DFT results

Q: What does rev-vdW-DF2 give for TaSn3S2Se6 (P3m1) (at 4.5 GPa)?
A: The mean atomic volume is 22.1 Å3/atom.